InGa3Se4 (Pmm2), neutral Ga-on-In antisite, 32-atom cell, from the pure elements by TM (remark: doubtful: it includes the strain energy of another functional's geometry) → formation enthalpy -0.08 eV
Rb$_{2}$MnF$_{5}$ (P4/mmm), V$_\text{Mn}^{×}$, relative to the pure elements, supercell of 32 atoms by r2SCAN+rVV10 → formation enthalpy 8.98 eV
SnSi2 (P2/m), neutral Sn interstitial, 24-atom cell, Si-rich by r2SCAN+rVV10 (remark: doubtful: it includes the strain energy of another functional's geometry) → formation enthalpy 2.36 eV
Y4Zn3Ga (R-3m), neutral Zn vacancy (14-fold site), 32-atom cell, from the pure elements by r2SCAN → formation enthalpy 1.15 eV